DFT results

CaRh2P2 [I4/mmm], compare: structure
functional: PBE against the same structure
E_PBE − E_PBE(lower structure in the trial's report): 18 meV atom⁻¹

CaCu4P2 [R-3m], compare: structure
functional: PBE against the same structure
E_PBE − E_PBE(lower structure in the trial's report): 42 meV atom⁻¹